DFT results

| Formula | System | Method | Remark | Result |
|---|---|---|---|---|
| amorphous InGaZnO4 of low density (5.53 g/cm³) | O atom (bonded to 1 In and 3 Zn; 3.96 Å from the defect) at an O vacancy holding two H (charge 0; as two H on metals; the missing O was bonded to 1 Ga and 2 Zn; nearest metals Zn at 1.7 Å, Ga at 2.2 Å, Zn at 2.6 Å, Zn at 3.3 Å and Ga at 3.7 Å) | LAK on r2SCAN geometries | such values missed their lab check; a learned potential made the glass; includes a lasting rearrangement of the glass | C_Q(¹⁷O) 1.84 MHz |
| In-Ga-O in the amorphous phase (In:Ga at. ratio 3:1) | O atom (bonded to 4 In; 2.94 Å from the defect) at an O vacancy (charge +2; the missing O was bonded to 4 In; nearest metals In at 2.4 Å, In at 2.5 Å, In at 2.6 Å, In at 3.1 Å and In at 3.2 Å) | DFT-r2SCAN | such values missed their lab check; a learned potential made the glass; includes a lasting rearrangement of the glass | C_Q(¹⁷O) 2.35 MHz; η_Q 0.48 |
| amorphous In-Ga-Zn-O (In:Ga:Zn = 2:1:2) | O atom (bonded to 1 In, 1 Ga and 1 Zn at 1.85 to 2.19 Å), sample 3, generated by quenching, no defect introduced | LAK on r2SCAN geometries | such values missed their lab check; a learned potential made the glass | C_Q(¹⁷O) 3.95 MHz |
| In-Ga-O in the amorphous phase (In:Ga at. ratio 1:1) | O atom (bonded to 2 In and 2 Ga; 3.01 Å from the defect) at an O vacancy holding two H (charge 0; as two H on metals; the missing O was bonded to 1 In and 2 Ga; nearest metals Ga at 1.9 Å, Ga at 2.0 Å, In at 2.2 Å, In at 3.2 Å and Ga at 3.2 Å) | DFT-r2SCAN | such values missed their lab check; a learned potential made the glass | C_Q(¹⁷O) 3.23 MHz; η_Q 0.08 |
| amorphous In-Ga-Zn-O (In:Ga:Zn = 3:1:2) | O atom (bonded to 1 In, 1 Ga and 2 Zn at 1.90 to 2.32 Å), sample 3, generated by quenching, no defect introduced | DFT-r2SCAN | such values missed their lab check; a learned potential made the glass | C_Q(¹⁷O) -2.25 MHz; η_Q 0.45 |
| amorphous In-Zn oxide (In:Zn = 1:1) | O atom (bonded to 2 In and 2 Zn; 3.23 Å from the defect) at an O vacancy holding one H (charge +1; as H on metal; the missing O was bonded to 3 In and 1 Zn; nearest metals In at 2.0 Å, In at 2.3 Å, In at 2.5 Å, Zn at 2.6 Å and Zn at 2.6 Å) | LAK on r2SCAN geometries | such values missed their lab check; a learned potential made the glass | C_Q(¹⁷O) -2.06 MHz |